Calculated properties

low-density a-InGaZnO₄ model with ρ = 5.53 g·cm⁻³, O atom (bonded to 2 In and 1 Zn at 1.90 to 2.16 Å), non-defective cell, melt-quench realization 4
functional: DFT (r2SCAN)
remark: such values missed their lab check; a learned potential made the glass
¹⁷O quadrupolar coupling constant C_Q: 4.87 MHz
quadrupolar asymmetry parameter ηQ: 0.55

non-crystalline In–Ga–Zn oxide with [In]:[Ga]:[Zn] = 1:3:2, O atom (bonded to 1 In, 1 Ga and 1 Zn; 2.78 Å from the defect) at an O vacancy holding one H (charge +1; as H on metal; the missing O was bonded to 2 Ga and 1 Zn; nearest metals Ga at 1.7 Å, Zn at 1.9 Å, Ga at 2.1 Å, Ga at 2.9 Å and In at 3.5 Å)
functional: DFT (r2SCAN)
remark: such values missed their lab check; a learned potential made the glass
¹⁷O quadrupolar coupling constant C_Q: 4.61 MHz
quadrupolar asymmetry parameter ηQ: 0.48

amorphous indium gallium oxide with an atomic In:Ga ratio of 3:1, O atom (bonded to 2 In and 1 Ga; 3.67 Å from the defect) at interstitial H (charge +1; as a hydroxyl; nearest metals Ga at 2.5 Å, In at 2.7 Å, Ga at 2.9 Å, Ga at 3.2 Å and In at 3.2 Å)
functional: DFT (r2SCAN)
remark: such values missed their lab check; a learned potential made the glass
¹⁷O quadrupolar coupling constant C_Q: 2.81 MHz
quadrupolar asymmetry parameter ηQ: 0.82

amorphous indium zinc oxide with an atomic In:Zn ratio of 1:2, O atom (bonded to 1 In and 3 Zn; 3.20 Å from the defect) at an O vacancy holding one H (charge -1; as H on metal; the missing O was bonded to 1 In and 2 Zn; nearest metals Zn at 1.8 Å, Zn at 2.0 Å, In at 2.2 Å, In at 3.2 Å and Zn at 3.3 Å)
functional: DFT (r2SCAN)
remark: such values missed their lab check; a learned potential made the glass; it may ionize in a larger cell; metals trap two of the electrons, and in HSE06 such forms are almost never as stable as charge +1
¹⁷O quadrupolar coupling constant C_Q: -1.46 MHz
quadrupolar asymmetry parameter ηQ: 0.58

non-crystalline In–Ga–Zn oxide with [In]:[Ga]:[Zn] = 2:1:1, O atom (bonded to 3 In at 2.03 to 2.16 Å), non-defective cell, melt-quench realization 4
functional: r2SCAN with semicore states
remark: such values missed their lab check; a learned potential made the glass
¹⁷O quadrupolar coupling constant C_Q: 5.51 MHz

non-crystalline In–Ga–Zn oxide with [In]:[Ga]:[Zn] = 1:1:2, O atom (bonded to 1 Ga and 3 Zn; 3.87 Å from the defect) at interstitial H (charge +1; as a hydroxyl; nearest metals Ga at 2.4 Å, Zn at 2.5 Å, Zn at 2.6 Å, Zn at 2.8 Å and Ga at 2.9 Å)
functional: HSE06 on r2SCAN geometries
remark: such values missed their lab check; a learned potential made the glass
¹⁷O quadrupolar coupling constant C_Q: -3.24 MHz

amorphous gallium zinc oxide with an atomic Ga:Zn ratio of 5:1, O atom (bonded to 3 Ga; 3.24 Å from the defect) at an O vacancy holding one H (charge -1; as H on metal; the missing O was bonded to 3 Ga; nearest metals Ga at 1.5 Å, Ga at 1.7 Å, Ga at 2.1 Å, Ga at 3.2 Å and Ga at 3.4 Å)
functional: DFT (r2SCAN)
remark: such values missed their lab check; a learned potential made the glass; metals trap two of the electrons, and in HSE06 such forms are almost never as stable as charge +1
¹⁷O quadrupolar coupling constant C_Q: 4.18 MHz
quadrupolar asymmetry parameter ηQ: 0.81

non-crystalline In–Ga–Zn oxide with [In]:[Ga]:[Zn] = 1:4:1, O atom (bonded to 3 Ga; 2.35 Å from the defect) at interstitial H (charge -1; as a hydroxyl; nearest metals Ga at 2.4 Å, Ga at 2.5 Å, Ga at 2.9 Å, In at 3.1 Å and Ga at 3.3 Å)
functional: HSE06 on r2SCAN geometries
remark: such values missed their lab check; a learned potential made the glass; metals trap two of the electrons, and in HSE06 such forms are almost never as stable as charge +1
¹⁷O quadrupolar coupling constant C_Q: 4.70 MHz

amorphous In₂O₃, O atom (of a hydroxyl; neighbours In at 2.27 Å (which has 6 O), In at 2.33 Å (6 O); H at 0.978 Å; 0.98 Å from the defect) at interstitial H (charge +1; as a hydroxyl; nearest metals In at 2.6 Å, In at 2.8 Å, In at 2.9 Å, In at 3.2 Å and In at 3.3 Å)
functional: DFT (r2SCAN)
remark: such values missed their lab check; a learned potential made the glass
¹⁷O quadrupolar coupling constant C_Q: -5.80 MHz
quadrupolar asymmetry parameter ηQ: 0.48

non-crystalline In–Ga–Zn oxide with [In]:[Ga]:[Zn] = 2:3:1, O atom (bonded to 2 In, 1 Ga and 1 Zn at 1.83 to 2.46 Å), non-defective cell, melt-quench realization 1
functional: DFT (r2SCAN)
remark: such values missed their lab check; a learned potential made the glass; the sign means little, as η is near 1
¹⁷O quadrupolar coupling constant C_Q: 3.25 MHz
quadrupolar asymmetry parameter ηQ: 0.95

non-crystalline In–Ga–Zn oxide with [In]:[Ga]:[Zn] = 3:1:1, O atom (bonded to 3 In and 1 Zn; 3.67 Å from the defect) at an O vacancy holding one H (charge +1; as H on metal; the missing O was bonded to 2 In and 2 Zn; nearest metals Zn at 2.0 Å, In at 2.1 Å, In at 2.4 Å, Zn at 2.6 Å and Zn at 3.1 Å)
functional: HSE06 on r2SCAN geometries
remark: such values missed their lab check; a learned potential made the glass
¹⁷O quadrupolar coupling constant C_Q: -1.99 MHz

amorphous indium gallium oxide with an atomic In:Ga ratio of 2:1, O atom (bonded to 3 In and 1 Ga; 2.74 Å from the defect) at interstitial H (charge -1; as H on metal; nearest metals In at 1.8 Å, In at 2.2 Å, In at 2.5 Å, In at 3.0 Å and In at 3.2 Å)
functional: LAK on r2SCAN geometries
remark: such values missed their lab check; a learned potential made the glass; usually not the lowest form at this charge; includes a lasting rearrangement of the glass
¹⁷O quadrupolar coupling constant C_Q: 2.05 MHz

amorphous indium zinc oxide with an atomic In:Zn ratio of 1:3, O atom (bonded to 1 In and 3 Zn; 3.46 Å from the defect) at interstitial H (charge -1; as a hydroxyl; nearest metals Zn at 2.0 Å, Zn at 2.2 Å, Zn at 2.6 Å, In at 2.6 Å and Zn at 2.7 Å)
functional: HSE06 on r2SCAN geometries
remark: such values missed their lab check; a learned potential made the glass; it may ionize in a larger cell; metals trap two of the electrons, and in HSE06 such forms are almost never as stable as charge +1
¹⁷O quadrupolar coupling constant C_Q: 2.45 MHz

amorphous gallium zinc oxide with an atomic Ga:Zn ratio of 1:2, O atom (bonded to 4 Zn; 3.17 Å from the defect) at interstitial H (charge +1; as a hydroxyl; nearest metals Zn at 2.3 Å, Ga at 2.4 Å, Ga at 2.8 Å, Zn at 3.0 Å and Zn at 3.1 Å)
functional: DFT (r2SCAN)
remark: such values missed their lab check; a learned potential made the glass; includes a lasting rearrangement of the glass
¹⁷O quadrupolar coupling constant C_Q: -1.52 MHz
quadrupolar asymmetry parameter ηQ: 0.83

non-crystalline In–Ga–Zn oxide with [In]:[Ga]:[Zn] = 3:2:1, O atom (bonded to 1 In, 1 Ga and 1 Zn; 3.28 Å from the defect) at an O vacancy holding two H (charge 0; as two H on metals; the missing O was bonded to 2 In and 1 Zn; nearest metals In at 2.0 Å, Zn at 2.3 Å, In at 2.4 Å, Ga at 2.8 Å and Ga at 3.4 Å)
functional: HSE06 on r2SCAN geometries
remark: such values missed their lab check; a learned potential made the glass
¹⁷O quadrupolar coupling constant C_Q: -5.45 MHz

amorphous In-Ga-Zn oxide (In:Ga:Zn = 1:2:1), O atom (bonded to 2 In, 1 Ga and 1 Zn; 3.10 Å from the defect) at an O vacancy holding two H (charge 0; as two H on metals; the missing O was bonded to 3 In; nearest metals In at 2.1 Å, In at 2.1 Å, In at 2.1 Å, Ga at 3.2 Å and Zn at 3.7 Å)
functional: HSE06 on r2SCAN geometries
remark: such values missed their lab check; a learned potential made the glass
¹⁷O quadrupolar coupling constant C_Q: 2.04 MHz

amorphous gallium zinc oxide with an atomic Ga:Zn ratio of 1:1, O atom (bonded to 1 Ga and 2 Zn at 1.80 to 1.93 Å), non-defective cell, melt-quench realization 2
functional: HSE06 on r2SCAN geometries
remark: such values missed their lab check; a learned potential made the glass
¹⁷O quadrupolar coupling constant C_Q: 5.52 MHz

amorphous indium gallium oxide with an atomic In:Ga ratio of 1:2, O atom (bonded to 3 Ga at 1.88 to 1.89 Å), non-defective cell, melt-quench realization 1
functional: LAK on r2SCAN geometries
remark: such values missed their lab check; a learned potential made the glass
¹⁷O quadrupolar coupling constant C_Q: 6.03 MHz

amorphous Ga₂O₃, O atom (bonded to 3 Ga; 2.48 Å from the defect) at an O vacancy (charge +2; the missing O was bonded to 2 Ga; nearest metals Ga at 2.4 Å, Ga at 2.7 Å, Ga at 3.0 Å, Ga at 3.3 Å and Ga at 3.5 Å)
functional: HSE06 on r2SCAN geometries
remark: such values missed their lab check; a learned potential made the glass
¹⁷O quadrupolar coupling constant C_Q: 5.09 MHz

non-crystalline In–Ga–Zn oxide with [In]:[Ga]:[Zn] = 2:1:2, O atom (bonded to 1 Ga and 3 Zn; 3.35 Å from the defect) at an O vacancy (charge 0; the missing O was bonded to 1 In and 3 Zn; nearest metals Zn at 1.5 Å, Zn at 1.6 Å, In at 2.0 Å, Zn at 3.1 Å and Ga at 3.6 Å)
functional: HSE06 on r2SCAN geometries
remark: such values missed their lab check; a learned potential made the glass
¹⁷O quadrupolar coupling constant C_Q: -3.43 MHz

amorphous indium zinc oxide with an atomic In:Zn ratio of 1:5, O atom (bonded to 4 Zn; 3.48 Å from the defect) at an O vacancy holding one H (charge +1; as H on metal; the missing O was bonded to 4 Zn; nearest metals Zn at 1.9 Å, Zn at 2.0 Å, Zn at 2.0 Å, Zn at 2.8 Å and Zn at 3.1 Å)
functional: LAK on r2SCAN geometries
remark: such values missed their lab check; a learned potential made the glass
¹⁷O quadrupolar coupling constant C_Q: 1.26 MHz

non-crystalline In–Ga–Zn oxide with [In]:[Ga]:[Zn] = 4:2:3, O atom (bonded to 2 In, 1 Ga and 1 Zn; 3.52 Å from the defect) at interstitial H (charge -1; as a hydroxyl; nearest metals Ga at 2.2 Å, Zn at 2.2 Å, Ga at 2.5 Å, Zn at 2.6 Å and In at 3.1 Å)
functional: DFT (r2SCAN)
remark: such values missed their lab check; a learned potential made the glass; metals trap two of the electrons, and in HSE06 such forms are almost never as stable as charge +1; includes a lasting rearrangement of the glass
¹⁷O quadrupolar coupling constant C_Q: 2.59 MHz
quadrupolar asymmetry parameter ηQ: 0.69

amorphous gallium zinc oxide with an atomic Ga:Zn ratio of 2:1, O atom (bonded to 2 Ga and 1 Zn; 4.00 Å from the defect) at interstitial H (charge -1; as a hydroxyl; nearest metals Zn at 2.4 Å, Zn at 2.5 Å, Zn at 2.6 Å, Zn at 2.8 Å and Ga at 2.8 Å)
functional: LAK on r2SCAN geometries
remark: such values missed their lab check; a learned potential made the glass; metals trap two of the electrons, and in HSE06 such forms are almost never as stable as charge +1; includes a lasting rearrangement of the glass
¹⁷O quadrupolar coupling constant C_Q: 4.97 MHz

amorphous indium zinc oxide with an atomic In:Zn ratio of 2:1, O atom (bonded to 3 In and 1 Zn; 3.26 Å from the defect) at an O vacancy (charge +2; the missing O was bonded to 3 In; nearest metals In at 2.2 Å, In at 2.4 Å, In at 2.6 Å, In at 3.2 Å and Zn at 3.3 Å)
functional: LAK on r2SCAN geometries
remark: such values missed their lab check; a learned potential made the glass; the sign means little, as η is near 1
¹⁷O quadrupolar coupling constant C_Q: -1.59 MHz